First-principles data

Within PBEsol on rescaled r2SCAN geometries, cleavage fracture on a (100) plane decorated with W_Ti substitutional defects in TiN (Fm3̄m) (W sheet, 2.79 per nm² or 1 per 4 primitive cells of the plane, charge-balanced cell, separation between atomic planes 2.12 Å apart, outermost atoms Ti and N on either side) (remark: not checked against measurements; may be of another magnetic state) is found to have an E_seg per W atom (bulk → relaxed cleavage surface, negative values weaken cohesion) of -0.15 eV, a relative change in relaxed work of separation with respect to the pure crystal of -2.3 % and a relaxed cleavage energy (sum over both faces) of 2.91 J m-2.